1. β-Al<sub>0.5</sub>In<sub>0.5</sub>GaO<sub>3</sub>–β-Al<sub>0.5</sub>Ga<sub>1.5</sub>O<sub>3</sub> heterointerface grown on β-Ga<sub>2</sub>O<sub>3</sub>(010): a dielectric-dependent hybrid + spin-orbit coupling band offset CBM(β-Al<sub>0.5</sub>Ga<sub>1.5</sub>O<sub>3</sub>) − CBM(β-Al<sub>0.5</sub>In<sub>0.5</sub>GaO<sub>3</sub>) 0.591 eV, calculated energy gap of β-Al<sub>0.5</sub>In<sub>0.5</sub>GaO<sub>3</sub> 4.691 eV, calculated energy gap of β-Al<sub>0.5</sub>Ga<sub>1.5</sub>O<sub>3</sub> 5.440 eV
2. AgInS<sub>2</sub>(110)/GaAs(110): HSE06 (remark: not checked against measurements) band offset VBM(AgInS<sub>2</sub>) − VBM(GaAs) -0.91 eV, band offset CBM(AgInS<sub>2</sub>) − CBM(GaAs) -0.79 eV
3. TiSi(110) deposited on YCrO<sub>3</sub>(100): r2SCAN+rVV10 closest atomic contact across the interface 1.70 Å, interface dipole potential 0.42 eV
4. Si<sub>0.6</sub>Ba<sub>0.4</sub>O<sub>1.6</sub>/Si<sub>3</sub>Ge stack: r2SCAN (remark: a learned potential made the glass; this method failed its lab check) mass density of the insulator 3.674 g/cc, insulator ε<sub>∞</sub> 2.572
5. PbF<sub>4</sub>(001) deposited on BaBr<sub>2</sub>(100): r2SCAN+rVV10 W<sub>sep</sub> 0.79 J m⁻², closest atomic contact across the interface 2.51 Å
6. P-3c1 Mg4Nb2O9(0001) on P-3m1 HfSe2(0001): r2SCAN+rVV10 with HSE06 band edges band offset VBM(Mg<sub>4</sub>Nb<sub>2</sub>O<sub>9</sub>) − VBM(HfSe<sub>2</sub>) -0.18 eV, band offset CBM(Mg<sub>4</sub>Nb<sub>2</sub>O<sub>9</sub>) − CBM(HfSe<sub>2</sub>) 4.07 eV
7. AgInTe<sub>2</sub>(110)/AgGaTe<sub>2</sub>(110): HSE06 (remark: not checked against measurements) band offset VBM(AgInTe<sub>2</sub>) − VBM(AgGaTe<sub>2</sub>) 0.00 eV, band offset CBM(AgInTe<sub>2</sub>) − CBM(AgGaTe<sub>2</sub>) -0.27 eV
8. Al<sub>2</sub>O<sub>3</sub>/largely disordered MgSr interface, with 7 O/nm² at the interface: r2SCAN (remark: a learned potential made the glass) vacuum work function of the separated metal slab 3.070 eV
9. Cmc21 MoP2(010) on I41/a ZrGeO4(001): r2SCAN+rVV10 (remark: this method failed a lab check: work of separation) W<sub>sep</sub> 0.34 J m⁻²
10. Zr<sub>3</sub>O(10-11) deposited on HfGe<sub>2</sub>(021): r2SCAN+rVV10 W<sub>sep</sub> 3.05 J m⁻², closest atomic contact across the interface 2.63 Å, V<sub>CPD</sub> -1.55 eV
11. Pnma Ni3B(010) on R-3m Bi2Te2Se(0001): r2SCAN+rVV10 (remark: this method failed a lab check: work of separation) W<sub>sep</sub> 2.16 J m⁻²
12. Al<sub>2</sub>O<sub>3</sub>/Zr<sub>3</sub>Mg interface: r2SCAN (remark: a learned potential made the glass; this method failed a lab check: effective work function on HfO₂) effective work function 3.484 eV
13. CdZnTe<sub>2</sub>(110)–Zr<sub>2</sub>Ni interface: r2SCAN interface energy 0.20 J m⁻²
14. ZnO(10-10)–Hf<sub>2</sub>Ga interface: r2SCAN with HSE06 band edges (remark: this method failed its lab check) n-type SBH -0.17 eV, p-type SBH 2.67 eV
15. AgInS<sub>2</sub>(110)/ZnSe(110): r2SCAN+rVV10 with dielectric-dependent hybrid r2SCAN band edges (remark: not checked against measurements) band offset VBM(AgInS<sub>2</sub>) − VBM(ZnSe) 0.01 eV, band offset CBM(AgInS<sub>2</sub>) − CBM(ZnSe) -0.98 eV
16. Cr(110) deposited on B<sub>2</sub>O<sub>3</sub>(01-11): r2SCAN+rVV10 (remark: this method failed a lab check: work of separation) W<sub>sep</sub> 0.94 J m⁻²